Mn2Sc2SiO12 [P-1] / HSE06 / calculated band gap 1.0 eV
RbK2VO4 [Pnma, orthorhombic] / HSE06 / calculated band gap 5.6 eV
Be9Zn3As4Te6 [C222, orthorhombic] / HSE06 / calculated band gap 1.4 eV
LiGaTe2 [Pna2_1, orthorhombic] / r²SCAN / calculated band gap 2.0 eV [observed: LiGaTe2 (chalcopyrite, I-42d): band gap = 2.31 eV]
Tl2CdO2 [R-3m] / DD-r2SCANH with spin-orbit coupling / calculated band gap 1.5 eV
ZnInAsSe3 [Pmn2_1, orthorhombic] / HSE06 / calculated band gap 0.8 eV
Ba4Sc3TcO12 [Im-3m, cubic] / r²SCAN / calculated band gap 0.7 eV
wolframite-type GaNbO4 / HSE06 / calculated band gap 4.8 eV
Ba4ThHf3O12 [P4/mnc] / HSE06 / calculated band gap 5.3 eV
Li4Mg2SiSe2 [P-3m1] / HSE06 / calculated band gap 1.0 eV
CrMoN2 [P6_3/mmc, hexagonal] / HSE06 / calculated band gap 0.0 eV
Tc3GeAs6 [R-3m, rhombohedral] / HSE06 / calculated band gap 1.0 eV
NaPd3Si2 [P6/mmm] / r²SCAN / calculated band gap 0.0 eV
Fe2O3 [Pbcn] / HSE06 / calculated band gap 4.2 eV [observed: Fe2O3 (α): band gap = 2.2 eV (n-type)]
Ba3AgCdS3F3 [P-4m2, tetragonal] / G0W0 with spin-orbit coupling / calculated band gap 3.0 eV
BaCaLuHO3 [Pnma, orthorhombic] / r²SCAN / calculated band gap 3.6 eV
TaW2Si6 [C222] / r2SCAN+rVV10 / calculated band gap 0.0 eV
Cr11FeSi24 [C222, orthorhombic] / HSE06 / calculated band gap 0.6 eV
weberite-type Sm3TaO7 [Cmcm, orthorhombic] / PBE0 (remark: 4f levels left out) / calculated band gap 5.8 eV
B2Se3 [Cc] / HSE06 / calculated band gap 2.0 eV
Lu3Au3Sb4 [P6_3mc, hexagonal] / HSE06 / calculated band gap 0.0 eV
H6SiC2P2O6 [R-3, rhombohedral] / HSE06 / calculated band gap 6.8 eV
K3Li4Ba4Zn4GaF24 [R3m, rhombohedral] / HSE06 / calculated band gap 6.5 eV
YAl2BO6 [P2_1/c, monoclinic] / r²SCAN / calculated band gap 6.1 eV
Sr2BiAlO6 [P2_1/c, monoclinic] / HSE06 / calculated band gap 2.4 eV
GeSe [Pnnm, orthorhombic] / HSE06 / calculated band gap 0.3 eV [observed: GeSe (orthorhombic distorted rocksalt, Pnma): band gap = 1.1 eV]
Zr36Cd15In3N19 [P3m1] / r²SCAN / calculated band gap 0.0 eV
ordered Mg0.75Zn0.25O [Cmmm, orthorhombic] / HSE06 / calculated band gap 5.3 eV
Mn9Al [P4/mmm, tetragonal] / r²SCAN / calculated band gap 0.0 eV
Cu34Ga11Al6 [R3m, rhombohedral] / PBEsol / calculated band gap 0.0 eV
Zn38PtGeTe40 [Pm, monoclinic] / HSE06 / calculated band gap 0.6 eV
ThZnAsN [P4/nmm, tetragonal] / HSE06 / calculated band gap 1.0 eV